Calculated properties

| formula | symmetry | functional | energy of formation [eV/atom] |
|---|---|---|---|
| tetragonal Pd1 V1 | P4/mmm | LDA | -0.23 |
| tetragonal Au1 Ca1 Pt2 Y2 | I4mm | LDA | -1.03 |